θ-Al₂O₃, Va_O–Va_Al pair, charge +1, spin 1, on the Al site with 4 O at a mean 1.77 Å and the O site with 3 Al at a mean 1.83 Å, about C1 symmetry, nucleus: Al with 4 O at 1.76 to 1.79 Å, 6.04 Å from the atom with the most spin
functional: HSE06
remark: the isotropic part lacks core polarization
smallest-magnitude principal component of A(²⁷Al): -6.98 MHz
intermediate-magnitude principal value of the ²⁷Al hyperfine tensor: -8.02 MHz
principal ²⁷Al hyperfine coupling of largest magnitude: -8.48 MHz